| Formula | Symmetry | Case | Functional | Electronic density of states near the Fermi level (within about 0.4 eV) [states/eV per atom] |
|---|---|---|---|---|
| MgPt2Zn2Ga2 intermetallic | R-3m, no. 166 | platinum-site palladium, 1 in 8 | HISS | 0.200 |